Computed values

Within r²SCAN, BaCaMg2P2H2 in Imma is found to have a mean electron mass of 0.49 m_e. Within r²SCAN, neutral V_{Ge} (site 2 of 5) in Si8Ge5Sn3 in P1 (calculated in a cell of 32 atoms) is found to have a mean outward shift of the defect site's first shell of neighbours of -0.241 Å and a largest shift of a host atom of 0.440 Å. In substituting for Zn (6-fold site) in ScZn2 in P63/mmc (1 in 24) was studied in r²SCAN, where its substitution energy equals 0.08 eV. A (100) slab of Pb2Cd2SnSe5 in R-3m (film 10.7 angstroms in thickness) was studied in r²SCAN, where its ionization energy equals 4.49 eV.